Simulation summary

Crystal & Space group & Case & Theory & Remark & Result \\
\hline
rock-salt YN & Fm-3m & +3.6% shear strain between [001] and [110] & DFT (PBEsol) & - & total energy per atom referenced to zero strain 7.349 meV/atom; shear stress component 4.584 GPa \\
orthorhombic Si4C3Ge & Pmm2 & ε_biax = +2% in the (001) plane, all other strains zero & DFT (PBEsol) & doubtful & total energy per atom referenced to zero strain 11.41 meV/atom \\
TiCr5 & C2/m & -2.4% biaxial strain in the (010) plane, other dimensions held & MACE-MPA-0 (machine-learned potential) & - & total energy per atom referenced to zero strain 19.53 meV/atom; half-trace of the in-plane stress tensor (compression negative) -10.94 GPa \\
Be2SeTe & I-42d & +1.5% biaxial strain in the (100) plane & OFR2 & - & total energy per atom referenced to zero strain 3.155 meV/atom; half-trace of the in-plane stress tensor (compression negative) 1.714 GPa \\
cubic ordered Ga0.25Al0.75As & P-43m & (001) biaxial strain, ε = +3% & GFN1-xTB (tight binding) & - & total energy per atom referenced to zero strain 8.939 meV/atom; half-trace of the in-plane stress tensor (compression negative) 2.041 GPa \\
rhombohedral Pb2CdSn2S5 & R-3m & (0001) biaxial strain, ε = +0.75% & DFT (PBEsol) & - & total energy per atom referenced to zero strain 0.735 meV/atom; half-trace of the in-plane stress tensor (compression negative) 0.660 GPa \\
zinc-blende CdSe & F-43m & -2.4% uniaxial strain along [111], other dimensions held & PET-OMat-S (machine-learned potential) & - & total energy per atom referenced to zero strain 3.969 meV/atom; longitudinal stress in uniaxial tension (+) or compression (−) -1.799 GPa \\
monoclinic Ga2Al4N3As3 & Cm & -0.8% strain applied along the [100] axis & HSE06 hybrid DFT & - & total energy per atom referenced to zero strain 0.379 meV/atom; longitudinal stress in uniaxial tension (+) or compression (−) -0.970 GPa \\
orthorhombic silicon(IV) sulfide & Ibam & -0.75% strain applied along the [010] axis & SevenNet-l3i5+D3(BJ) (machine-learned potential) & - & total energy per atom referenced to zero strain 0.043 meV/atom; longitudinal stress in uniaxial tension (+) or compression (−) -0.075 GPa \\
CoSi & Pnma & -1.2% biaxial strain in the (001) plane & GFN1-xTB (tight binding) & doubtful: it relaxed to a cell whose proportions differ from the given one's by over 8% & total energy per atom referenced to zero strain 1.926 meV/atom; half-trace of the in-plane stress tensor (compression negative) -2.398 GPa \\
InAl3P2As2 & Amm2 & +2.4% uniaxial strain along [100] & r2SCAN meta-GGA & - & total energy per atom referenced to zero strain 4.559 meV/atom; longitudinal stress in uniaxial tension (+) or compression (−) 2.643 GPa \\
trigonal MgCdZnO3 & P3m1 & -1.5% strain applied along the [1-100] axis & DFT (PBEsol) & - & total energy per atom referenced to zero strain 0.865 meV/atom; longitudinal stress in uniaxial tension (+) or compression (−) -1.188 GPa \\
La2O2Te & I4/mmm & +2.25% uniaxial strain along [110] & r2SCAN meta-GGA & - & total energy per atom referenced to zero strain 4.266 meV/atom; longitudinal stress in uniaxial tension (+) or compression (−) 2.789 GPa \\
cubic NaYRuH6 & F-43m & ε_biax = -2.4% in the (111) plane, all other strains zero & PET-OMAD-S (machine-learned potential) & - & total energy per atom referenced to zero strain 5.707 meV/atom; half-trace of the in-plane stress tensor (compression negative) -4.302 GPa \\
orthorhombic ordered InTe0.5S0.5 & Pmn21 & +2% strain applied along the [001] axis & PET-OMat-S (machine-learned potential) & - & total energy per atom referenced to zero strain 2.062 meV/atom; longitudinal stress in uniaxial tension (+) or compression (−) 1.104 GPa \\
orthorhombic HfMoGe & Pnma & +0.5% strain applied along the [010] axis & SevenNet-l3i5 (machine-learned potential) & - & total energy per atom referenced to zero strain 0.088 meV/atom; longitudinal stress in uniaxial tension (+) or compression (−) 0.322 GPa \\